Calculations on atomic F adsorbed on Mo(111) with optB88-vdW//rev-vdW-DF2 (remark: the same calculation in rev-vdW-DF2 missed its lab check) yield an adsorption energy (negative if bound) of -5.37 eV and a formation energy (against HF(g) and H2(g)) of -1.57 eV.
With RPBE//r2SCAN+rVV10, we obtain for the etch step (*Cl)2(*O)(*OH)TiCl2 → the surface without it + TiCl4(g) (TiCl4 leaving; once the site has reacted with 4 HCl) on clean anatase TiO2(101) (1.16 nm² cell) (remark: not checked against measurements; the saddle covers only part of the step; the saddle may be that of another motion) an activation barrier of 0.14 eV, a reverse barrier (from the adsorbed products) of -0.04 eV and an overall barrier (largest rise from any state to a later one, desorption included) of 0.18 eV.
With r2SCAN+rVV10//rev-vdW-DF2, we obtain for dissociation of adsorbed H2 into 2 adsorbed H atoms on Ir(111) at a F precoverage of 13.6 nm⁻² (1.03 nm² cell) (remark: the same calculation in rev-vdW-DF2 missed its lab check on clean surfaces' barriers; it binds differently on the clean surface; the clean surface's value is doubtful) an energy of the transition state less that on the clean surface, both relative to the gas of -0.69 eV.
Calculations on tetragonal HfO2:Ce (P42/nmc, Ce at 6.25% of cations) (clamped to the polar phase's (111) plane at -3% biaxial strain, in its own lowest orientation, one quasi-random Hf30Ce2O64 cell) with DFT (LDA) (remark: the same calculation in r2SCAN+rVV10 missed its lab check; the tetragonal cell is distorted, and is tetragonal only on average) yield a mean static permittivity (at fixed strain) of 20.0, a static permittivity normal to the film (at fixed strain, with its fourfold axis at about 55° to the film's normal) of 17.0, a lowest principal static permittivity (at fixed strain) of 16.4, a middle principal static permittivity (at fixed strain) of 19.0 and a highest principal static permittivity (at fixed strain) of 24.7.
With DFT (r2SCAN), we obtain for a freestanding NW (wire axis ∥ [100], D = 0.46 nm) of cubic nickel monoaluminide (space group Pm-3m) (4 atoms per repeat, as Al2Ni2, 300 K, current along the wire) (remark: not checked against measurements; the relaxation wasn't fully converged; magnetic here, unlike the bulk, perhaps spuriously; its moments gain little, and may vanish with more k-points) a ballistic conductance of 3.59 G₀, a ballistic conductance per cross-sectional area of 1.70 ×10¹⁵ S/m², a ratio to the bulk's ballistic conductance per area of 1.72, a ratio to the bulk's conductivity (at the same constant relaxation time) of 1.32 and a share of the ballistic conductance in the majority spin channel of 57 %.
Calculations on the reaction HfCp(NMe2)3 → Hf(C5H5)(NMe2)2* + NMe2* (HfCp(NMe2)3 = (cyclopentadienyl)tris(dimethylamido)hafnium) at a full inhibitor layer of acetylacetone (enol) (bound by Hacac → C5H7O2* + ½ H2; 2.5 per nm²), less one molecule per cell, on bare ruthenium(0001) (1.57 nm² cell, gas at 10 Pa) with transition-state theory on r2SCAN+rVV10 (remark: not checked against measurements; from a constrained structure, not a true saddle; the product can fall back, so it assumes a further step that takes 1 s; with estimated vibrations) yield a log10 of the net rate per site in s⁻¹, ignoring competing reactions (150 °C) of -20.0, a log10 of the net rate per site in s⁻¹, ignoring competing reactions (250 °C) of -20.1 and a log10 of the net rate per site in s⁻¹, ignoring competing reactions (350 °C) of -20.2.
Calculations on gaseous Ni(dmap)2 (name: bis(1-dimethylamino-2-propoxo)nickel) with ωB97M-V//ωB97X-D3(BJ) yield a change in the cation's energy on relaxing from the neutral's geometry of -0.34 eV.
Calculations on germanium replacing arsenic at the intrinsic stacking fault on the (111) plane in cubic gallium monoarsenide (space group F-43m) (charge -1) with r2SCAN (VASP) (remark: not checked against measurements; uncertain by about 0.005 eV from the potential step across the fault) yield a segregation energy (on the site nearest the fault plane, negative if bound, from the side of the polar fault on which the guest's energy is lower) of 0.020 eV and a segregation energy (on the lowest site near the fault, negative if bound, from the side of the polar fault on which the guest's energy is lower) of 0.008 eV.
Calculations on MoI4 (space group Cmc21) with optB88-vdW//rev-vdW-DF2 (remark: not checked against measurements; open d shells are described poorly without a U) yield a formation energy (from solid Mo and I₂ gas) of -0.55 eV per atom.
Calculations on the antiphase domain boundary on (110) in cubic boron nitride (space group F-43m) (after sliding sideways from the ideal structure, under 2% tensile biaxial strain in the plane) with DFT (r2SCAN) yield an expansion normal to the fault of 0.071 Å.
Calculations on the reaction Cl* + H* → HCl(g) (recombinative desorption) at neighbouring atoms of two dimers in one row (Si-Cl and Si-H) on otherwise H-covered Si(001)-2×1, calculated in a cell of four dimers (1.18 nm² cell) with HSE06-D3(BJ)//r2SCAN+rVV10 (remark: r2SCAN+rVV10 missed its lab check on barriers; a lower path may exist; the saddle may be that of another motion) yield an activation barrier of 3.07 eV, a reverse barrier (from the adsorbed products) of 0.01 eV and an overall barrier (largest rise from any state to a later one, desorption included) of 3.15 eV.
With DFT (r2SCAN), we obtain for 211 MAX phase Nb2AlC (remark: not checked against measurements) an electron-phonon coupling constant λ of 0.350, a transport electron-phonon coupling constant λ_tr (along a) of 0.370, a transport electron-phonon coupling constant λ_tr (along c) of 0.343 and a logarithmic average phonon energy ω_log of 26.6 meV.